Simulation summary

Q: What does DFT (PBEsol) give for ordered Ga<sub>0.8</sub>Al<sub>0.2</sub>As (R3m)?
A: The frequency of the lowest Γ-point optical mode (negative values denote imaginary frequencies) is 42.84 cm-1.